Computed values

With DFT (r2SCAN), we obtain for CrSi2 [P6222] (C40 structure, in tension along [10-10], other stresses relaxed) (remark: not checked against measurements) an ε_eng at peak tensile stress of 15 %.

With hybrid DFT (HSE06), we obtain for a substitutional Re impurity at the Ga site (Re_{Ga}) in CuAu-ordered GaAlAs2 [P-4m2] (an ordered alloy) a r_min(Re–As), charge state q = -1 of 2.40 angstrom and a magnitude of the Re displacement from its lattice site for defect charge -1 of 0.02 angstrom.

Calculations on a cluster of 5 Zn atoms on the bare TiN(100) surface (unreacted with the surface) with r2SCAN+rVV10 (remark: this method missed its lab check; a larger cell may hold a lower, longer shape) yield an energy of the heaped or upright form relative to the flat-lying form of 0.09 eV.

Calculations on a Ga atom (with a share of the trapped electrons; neighbours O at 1.88, 1.91 and 1.92 Å; nearest metal Zn at 2.58 Å; 1.63 Å from the defect) at an O vacancy with one H 2.2 Å away (charge -1; as H on metal; the missing O was bonded to 2 Ga and 1 Zn; the metals nearest to the vacant site are Ga at 1.6 Å, Zn at 1.7 Å, Ga at 2.7 Å, Zn at 3.1 Å and Zn at 3.2 Å) in amorphous phase of In-Ga-Zn-O with 1:1:2 cation stoichiometry with LAK on r2SCAN geometries (remark: such values missed their lab check; a learned potential made the glass; metals trap two of the electrons, and in HSE06 such forms are almost never as stable as charge +1; includes a lasting rearrangement of the glass) yield a ⁷¹Ga C_Q of -21.1 MHz and a η (EFG) of 0.50.

Calculations on Ti on Si's site with added H near the interface of nitrided SiO2 on the polar faces of 4H-SiC (3.1 Å into the 4H-SiC from interface 1, the Si face, (0001), of 4H-SiC against nitrided SiO2) with DFT (r2SCAN) (remark: one site in one model; a metastable level in HSE06; its depth differs with its charge; not checked against measurements) yield a trap energy ET − EV for the +1/0 transition, with EV of 4H-SiC of 1.06 eV and a trap energy ET − EV for the 0/-1 transition, with EV of 4H-SiC of 0.93 eV.

With PBEsol (partly with r2SCAN force constants) + T-matrix and Boltzmann transport, we obtain for interstitial P in α-Al2O3 [R-3c] (charge -1, no free-carrier scattering, 1e20 defects/cm³, averaged over directions) (remark: the same calculation in r2SCAN missed its lab check on dopants that give free carriers; the defect's scattering is probably a little low) a lattice thermal conductivity κL at 200 K of 35.6 W m⁻¹ K⁻¹, a lattice thermal conductivity κL at 400 K of 18.0 W m⁻¹ K⁻¹ and a lattice thermal conductivity κL at 600 K of 12.8 W m⁻¹ K⁻¹.

With DD-r2SCAN, we obtain for the La-Sr pair (La_{Zr}–Sr_{Hf}) in HfZrO4 [Pc] (an ordered alloy, in its lowest form at each charge) (remark: the pair may not be bound; not checked against measurements) a P_min (q = -3, EF at VBM), lowest principal value of the elastic dipole tensor Pij (P > 0 for expansion) of 31.8 eV, a P2 (principal elastic dipole components ordered P1 ≤ P2 ≤ P3, positive = expansive), q = -3, EF = E_VBM of 41.6 eV and an elastic dipole tensor, max. principal value (q = -3, EF at VBM, > 0 for expansion) of 56.1 eV.

Calculations on Ru(CO)4 adsorbed on Al-terminated RuAl(100) precovered with 13.0 H per nm² (1.07 nm² cell) with rev-vdW-DF2 (remark: the layer rearranges into a higher form than its reference, and a lower one may exist; it may split as it lands) yield a Bader charge on the adsorbate (net) of -2.24 e, a change in work function due to adsorption of 0.30 eV and a highest adsorbate normal-mode frequency (harmonic approximation) of 2048 1/cm.

With r2SCAN+rVV10//rev-vdW-DF2, we obtain for the conversion of one adsorbed H2O2 to 2 adsorbed OH species on the rhodium (111) surface precovered by CO at an areal density of 9.9 per nm² (1.01 nm² cell) (remark: the same calculation in rev-vdW-DF2 missed its lab check on clean surfaces' barriers; the slab's lower magnetic state isn't used; the clean surface's value is doubtful) a transition-state energy relative to that on the clean surface, both referenced to the gas phase of -0.08 eV.

Calculations on the gas-phase protolysis Hf(NH2)2I2 + NH3 → Hf(NH2)3I + HI with collision-limit rate theory on PBE0-D3(BJ)//ωB97X-D3(BJ) (remark: the same calculation in ωB97M-V missed its lab check on rates; no saddle was found, and the real rate may be far lower; a second search found a slower path, over a saddle) yield an upper bound on log10(k∞/cm³ molecule⁻¹ s⁻¹) at 100 °C of -21.2, an upper bound on log10(k∞/cm³ molecule⁻¹ s⁻¹) at 200 °C of -18.7, an upper bound on log10(k∞/cm³ molecule⁻¹ s⁻¹) at 300 °C of -16.9 and an upper bound on log10(k∞/cm³ molecule⁻¹ s⁻¹) at 400 °C of -15.7.

With DFT (r2SCAN), we obtain for the N-vacancy pair (N_{O}–V_{O}) in monoclinic Ga2O3 (on the O site with 4 Ga neighbours at a mean 2.01 Å and the O site with 3 Ga neighbours at a mean 1.87 Å, net spin 1 μB at charge 0 and 0 μB at charge -1, in a metastable form at charge 0) (remark: one charge is never the lowest (negative U); the host also self-traps holes; from an extrapolated curve; such barriers missed their lab check, and real ones can be far lower) a classical activation energy for hole capture at charge -1, from the CC diagram of 0.06 eV.

With DFT (r2SCAN), we obtain for the Zn-vacancy pair (Zn_{Al}–V_{N}) in wurtzite AlN (charge +2) (remark: such values missed their lab check) an average initial-state N 1s core-level shift (CLS, binding-energy scale) from pristine bulk for 2 atoms in the shell 2.4 Å from the defect center, lower in value of the shell's 2 environments of 0.67 eV, an initial-state N 1s core-level shift (CLS, binding-energy scale) from pristine bulk for one atom in the shell 2.4 Å from the defect center, higher in value of the shell's 2 site classes of 0.81 eV, a mean initial-state N 1s binding energy shift of 2 atoms at 3.3 Å from the defect centre, relative to the pristine crystal of 1.35 eV, an initial-state N 1s BE shift vs. pristine bulk (one atom, 3.8 Å from defect center) of 1.10 eV, a mean initial-state N 1s binding energy shift of 2 atoms at 4.1 Å from the defect centre, relative to the pristine crystal of 1.30 eV and an initial-state N 1s BE shift vs. pristine bulk (one atom, 5.3 Å from defect center) of 1.54 eV.

With DFT (LDA), we obtain for polar orthorhombic Hf0.5Zr0.5O2 (space group Pca2_1) with 6.25% of the cations replaced by Al and 3.12% by W (stress-free, one quasi-random Zr15Hf14Al2WO64 cell, uniform polarization reversal with the polar and spacer layers swapping roles) (remark: not checked against measurements) an energy offset of the reversed-polarization state from the starting state, without dopant migration of 10.6 meV per formula unit and a spontaneous polarisation along c, taken as half the switched charge of 51.4 μC/cm2.

Calculations on an In atom (bonded to 6 O at 2.09 to 2.60 Å) in amorphous phase of In-Ga-Zn-O with 1:4:1 cation stoichiometry (defect-free, quenched sample 4) with r2SCAN with semicore states (remark: such values missed their lab check, which had only other elements; a learned potential made the glass) yield a ¹¹⁵In C_Q of 266 MHz.

Calculations on Ir–F bond scission in IrF* to give Ir* and F* on B-modified Ir(111) (23.3 B adatoms per nm²) (1.03 nm² cell) with optB88-vdW//rev-vdW-DF2 (remark: this method puts whole depositions too far uphill; the surface itself rearranges; the search may have missed a lower arrangement of the layer) yield an energy of reaction with all species adsorbed separately of -1.11 eV.

Calculations on In–O bond scission in aqueous In(OH)2(H2O)-OIn(OH)2(H2O), a molecular model of In2O3, by H2O with the aid of NH3 (3 further explicit waters, etchant at 1 mol/L, hydrolysis) with LC-ωPBE-D3(BJ)/SMD//B3LYP-D4 (remark: this method missed its lab check; rough, as its top isn't a saddle; the metal has fewer neighbors than in many solids, so may react far more easily than its film; the metal may hold too few waters; ωB97M-V's barriers on metals are below measured ones; forms with a further bridge, which can be much lower, were left out) yield a maximum Gibbs energy rise from the reactants or any minimum to a later transition state at 25 °C of 31.9 kJ/mol and a log10(k_Eyring/s⁻¹) per bond at 25 °C with 1 mol/L etchant of 7.2.

Calculations on the Ga(CH3CH)(C2H5)2 + HCl abstraction channel of the gas-phase Cl + Ga(C2H5)3 reaction with transition-state theory with Eckart tunneling on PBE0-D3(BJ)//ωB97X-D3(BJ) (remark: in ωB97M-V at 300 °C it's limited by collisions, so only an upper bound; overstated, as the saddle lies below the reactants; the pair may be trapped as a complex) yield a log10 of the high-pressure-limit rate constant (cm³ molecule⁻¹ s⁻¹) at 100 °C of -9.4, a log10 of the high-pressure-limit rate constant (cm³ molecule⁻¹ s⁻¹) at 200 °C of -9.3, a log10 of the high-pressure-limit rate constant (cm³ molecule⁻¹ s⁻¹) at 300 °C of -9.3 and a log10 of the high-pressure-limit rate constant (cm³ molecule⁻¹ s⁻¹) at 400 °C of -9.3.

With TASK, we obtain for an O vacancy with added 2 H near the interface of amorphous Al2O3 on ZnO(11-20) (0.5 Å into the amorphous Al2O3 from interface 1) (remark: one site in one model; one charge is only metastable; the glass itself may hold the carrier; the same calculation in HSE06 missed its lab check) a thermodynamic charge-state transition energy (+1/0) from the valence band top of ZnO of 0.02 eV.

Calculations on the gas-phase ligand exchange TaHI4 + AlH3 → TaH2I3 + AlH2I with ωB97X-D3(BJ) yield a first reactant's reacting Ta–I bond length of 2.59 angstrom, a Mayer bond index for the Ta-I bond that reacts in the first reactant of 1.26, a q(Ta) (Hirshfeld, reactant 1) of 0.34 e, a separation between the Al and H atoms of the second reactant's reacting bond of 1.59 angstrom, a Mayer bond order of the reacting Al-H bond in the second reactant of 0.95 and a q_Hirshfeld(Al) in reactant 2 of 0.49 e.

With TASK, we obtain for a Ga vacancy near the interface of pseudomorphic Al0.5Ga0.5N on GaN(0001) (1.0 Å into the Al0.5Ga0.5N from interface 2, the N face, (000-1), of GaN against Al0.5Ga0.5N, at a site bonded to 4 N) (remark: one site in one model; shallow levels aren't counted) a preferred charge state in the p-type limit (Fermi level at the GaN VBM) of 0.00 e and a most stable defect charge when the Fermi energy is at the bottom of the GaN conduction band of -3 e.

With PBEsol ΔSCF on r2SCAN+rVV10 geometries, we obtain for a C atom (in C8H24GeO2SbSi2; bonded to 3 H and Si; one of 6 alike) of the adsorbed product of the step O-Ge(OMe)3* + Sb(SiMe3)3 → O-Ge(OMe)2(Sb(SiMe3)2)* + SiMe3(OMe) (earlier: Ge(OMe)4 binds at O-H and loses OMe as MeOH) on OH-terminated α-cristobalite SiO2(101) bearing 4.9 single Si–OH groups per square nanometer (coverage 0.61 per nm²) (remark: not checked against measurements; the product may have lower forms; less sure, as electrons probably drifted into a level that the hole pulls down) a core-level C 1s binding-energy shift (relative to C bonded to 3 H and Si in gaseous Sb(SiMe3)3) of 0.15 eV.

Calculations on an O atom (bonded to 4 Zn; 3.20 Å from the defect) at interstitial H (charge -1; as H on metal; nearest metals Zn at 1.6 Å, Zn at 1.7 Å, Ga at 2.7 Å, Zn at 3.0 Å and Ga at 3.5 Å) in amorphous Ga-Zn oxide (Ga:Zn = 1:2) with LAK on r2SCAN geometries (remark: such values missed their lab check; a learned potential made the glass; usually not the lowest form at this charge; includes a lasting rearrangement of the glass) yield a ¹⁷O quadrupolar coupling constant C_Q of -1.14 MHz.

With RPBE, we obtain for the Si-doped Σ5 (310)[001] symmetric tilt grain boundary in bcc W (1.26 solute atoms per nm²) (remark: the same calculation in r2SCAN missed its lab check) an E_seg at the most stable site (reference: most stable site in bulk W, negative = bound) of -1.05 eV.

With DFT-PBEsol, we obtain for a 5-atom In cluster on bare GaAs(110) (lowest form found, unreacted with the surface) (remark: the same calculation in r2SCAN+rVV10 missed its lab check; a larger cell may hold a lower, longer shape) an energy per atom to break the cluster up completely into isolated adatoms on the surface of 0.37 eV, an E_(N−1) + E1 − EN (adsorbed clusters and isolated adatom) of 0.54 eV, an average binding energy per atom of the supported cluster, free-atom reference (positive = bound) of 2.44 eV and an E_frag (3 + 2 atoms, fragments adsorbed) of 0.65 eV.

With rev-vdW-DF2//r2SCAN+rVV10, we obtain for the reaction Ga* + F* + HNMe2(g) → Ga(NMe2)* + HF(g) at the added Ga atom (originally bonded to 6 F) on GaF3(01-12) with one added GaF3 unit (2.01 nm² cell) (remark: not checked against measurements; a state may be metastable) an energy of reaction for ligand uptake of -0.44 eV.

With one-shot HSE06 on r2SCAN+rVV10 orbitals and geometries, we obtain for a free-standing rock-salt (Fm-3m) ZnO(100) slab with 8 cation layers (2×2 cell, with 4 H2O taken up on each face per 36 Å² cell) (remark: the same calculation in r2SCAN+rVV10 missed its lab check) a surface energy (mean of both faces, relative to the crystal and free H2O at 0 K) of -0.39 J/m2 and a [E(slab + n H2O) − E(bare slab) − n E(H2O)]/n of -0.590 eV.

Calculations on an O atom (bonded to 1 Ga at 1.82 Å, 1 Zn at 1.98 Å and 1 In at 2.05 Å; 2.1 Å from the defect's centre; 1.8 Å into the amorphous InGaZnO4 from the interface) at a Ga vacancy with added H (charge -2; 1.1 Å into the amorphous InGaZnO4 from the interface) in a stack of atomistic model 2 of the all-amorphous SiO2-on-InGaZnO4 stack with HSE06 ΔSCF (remark: atoms' shifts narrowly missed their lab check; one small model of the interface; includes a wider rearrangement of the stack; atoms move off their sites) yield a core-level shift (CLS) of O 1s from its mean binding energy inside the pristine (defect-free) amorphous InGaZnO4 of -1.13 eV.

Calculations on (Li, Ta) co-doped layered hexagonal GaN with 16.7% Li and 16.7% Ta on the cation sites, layers held flat (stress-free, one quasi-random Ga32Li8Ta8N48 cell) with DFT (LDA) (remark: the same calculation in HSE06 missed its lab check) yield a calculated bandgap (counting any defect levels) of 0.12 eV.

With r2SCAN on HSE06 geometries, we obtain for N on O's site next to Y on Ti's site in anatase TiO2 [I41/amd] (charge -1, spin 1/2, about C2v symmetry, nucleus: O with 2 Ti at 1.85 to 1.93 Å and 1 Y at 2.14 Å, 2.73 Å from the atom with the most spin, mean of 2 alike) (remark: this charge is never the stable one; in a test radical the isotropic part was over 25% off the all-electron value) an isotropic ¹⁷O hyperfine constant A_iso of -0.46 MHz and an electron–nuclear dipolar coupling constant T for ¹⁷O (A∥ = A_iso + 2T) of 0.66 MHz.

With HISS, we obtain for an H interstitial near the HfO2/GaN(0001) interface (1.0 Å into the amorphous HfO2 from interface 1, the Ga face, (0001), of GaN against HfO2, bonded to 1 O at charge +1, bonded to 2 Hf at charge -1) (remark: one site in one model; shallow levels aren't counted) a preferred charge state in the p-type limit (Fermi level at the GaN VBM) of 1 e and a most stable defect charge when the Fermi energy is at the bottom of the GaN conduction band of -1 e.

Calculations on gaseous RuMe (name: methylruthenium) with binary-encounter-Bethe (BEB) theory on Hartree-Fock orbitals with an ωB97M-V threshold (remark: not checked against measurements) yield a total electron-impact ionization cross section at 8 eV of 0.143 Å², a total electron-impact ionization cross section at 10 eV of 0.787 Å², a total electron-impact ionization cross section at 12 eV of 1.59 Å², a total electron-impact ionization cross section at 15 eV of 3.05 Å² and a total electron-impact ionization cross section at 20 eV of 5.31 Å².

Calculations on the reaction O(surface) + F2(g) → 2 F(surface) + 1/2 O2(g) on clean SrO-terminated tetragonal SrTiO3(001) surface after substitution of 5.0 O nm⁻² by 2 F each (1.21 nm² cell) with rev-vdW-DF2//r2SCAN+rVV10 (remark: not checked against measurements; a rebuilt layer, which a real surface needn't reach) yield an avg. reaction energy, zero to current coverage of -5.51 eV.